First-principles data

1. cubic SnCoGd3 (space group Pm-3m, No. 221): DFT-PBEsol K_0 56 GPa
2. MgSiPSb (space group I212121): DFT-HSE06 ΔE_f -0.25 eV/atom
3. tetragonal AlGaInBN4 (space group I-4, No. 82): DFT-r2SCAN wavenumber of the lowest-lying optical phonon at the Brillouin zone centre (negative if imaginary) 194.1 cm-1, one-third of the trace of the high-frequency dielectric tensor 5.609, direction-averaged n(0) 2.368, optical anisotropy Δn (n_e − n_o) 0.043
4. tetragonal Al3Rh2Nb (space group P4/mmm, No. 123): DFT-r2SCAN V/N 14.4 Å3/atom